Calculated properties

Si self-diffusion along the Σ3 (111)[1-10] symmetric tilt grain boundary in diamond-cubic Si, net charge 0 e | DFT-r2SCAN (remark: not checked against measurements) | silicon vacancy migration barrier in the [1-10] direction: 0.40 eV | silicon vacancy migration barrier in the [11-2] direction: 0.40 eV